According to HSE06 on r2SCAN geometries, an O atom (of a hydroxyl; neighbours Ga at 1.92 Å (which has 4 O), In at 2.15 Å (5 O); H at 0.973 Å; 0.97 Å from the defect) at interstitial H (charge +1; as a hydroxyl; nearest metals Ga at 2.6 Å, In at 2.8 Å, Ga at 2.9 Å, Zn at 3.0 Å and Zn at 3.4 Å) in low-density amorphous InGaZnO4 (4.75 g/cm³) (remark: such values missed their lab check; a learned potential made the glass) has an electric quadrupole coupling constant C_Q of the O-17 nucleus of -6.56 MHz and a η (EFG) of 0.62.